DFT results

LAK ΔSCF on r2SCAN geometries run on a-In–Ga–Zn–O with cation ratio In:Ga:Zn = 3:1:2, metal with a share of the trapped electrons at an O vacancy holding one H (charge -1; with two electrons trapped on metals) (remark: not checked against measurements; a learned potential made the glass; without the cell's charged background, about 0.2 eV higher per unit of positive charge; most sites may ionize in a larger cell; some sites aren't minima in HSE06; some sites include a lasting rearrangement of the glass; most sites are probably less stable than at charge +1) finished: mean In 3d core-level binding-energy shift over 28 In sites (relative to the In mean in the defect-free film) = -0.46 eV, In 3d XPS binding-energy shift from the element's average in the defect-free film (lowest of 28 sites occupied by In) = -1.27 eV, In 3d core-level binding energy shift relative to the In average in the defect-free film (maximum over 28 sites where the atom is In) = 0.19 eV, In 3d XPS binding-energy shift from the element's average in the defect-free film (mean over the 10 sites 3-fold coordinated by O) = -0.53 eV, In 3d XPS binding-energy shift from the element's average in the defect-free film (mean over the 6 sites 4-fold coordinated by O) = -0.35 eV, mean In 3d binding-energy shift of the 4 sites coordinated by 4 O and 1 H, referenced to the mean for In in the defect-free film = -0.67 eV
LAK ΔSCF on r2SCAN geometries run on a-In–Ga–Zn–O with cation ratio In:Ga:Zn = 5:1:6, In atom (with a share of the trapped electrons; neighbours O at 2.09, 2.25 and 2.32 Å; H at 2.21 Å; nearest metal In at 2.88 Å; 1.92 Å from the defect) at an O vacancy with one H 2.5 Å away (charge -1; as H on metal; the missing O was bonded to 3 In; the metals nearest to the vacant site are In at 1.9 Å, In at 2.2 Å, In at 2.4 Å, In at 2.5 Å and Ga at 3.6 Å) (remark: not checked against measurements; a learned potential made the glass; it may ionize in a larger cell; metals trap two of the electrons, and in HSE06 such forms are almost never as stable as charge +1; includes a lasting rearrangement of the glass; without the cell's charged background, about 0.2 eV higher per unit of positive charge) finished: XPS chemical shift ΔEb of the In 3d level relative to its mean in the defect-free film = -0.11 eV
r2SCAN ΔSCF on HSE06 geometries run on amorphous SiO2/amorphous InGaZnO4 heterostructure, In atom (bonded to 5 O at 2.06 to 2.31 Å; 2.4 Å from the defect's centre; 4.5 Å into the amorphous InGaZnO4 from the interface) at C on O's site with added H (charge +7; 4.5 Å into the amorphous InGaZnO4 from the interface) in a stack (remark: atoms' shifts narrowly missed their lab check; one small model of the interface; includes a wider rearrangement of the stack; an unsure alignment; atoms move off their sites) finished: In 3d core-level shift relative to the same atom in the defect-free structure = 1.10 eV
HSE06 ΔSCF on r2SCAN geometries run on amorphous In2O3, In atom (with a share of the trapped electrons; neighbours O at 2.06, 2.15, 2.28 and 2.52 Å; nearest metal In at 2.83 Å; 3.98 Å from the defect) at interstitial H (charge -1; as a hydroxyl; nearest metals In at 2.6 Å, In at 2.7 Å, In at 2.9 Å, In at 3.2 Å and In at 3.2 Å) (remark: not checked against measurements; a learned potential made the glass; metals trap two of the electrons, and in HSE06 such forms are almost never as stable as charge +1; includes a lasting rearrangement of the glass; without the cell's charged background, about 0.2 eV higher per unit of positive charge) finished: XPS chemical shift ΔEb of the In 3d level relative to its mean in the defect-free film = -0.09 eV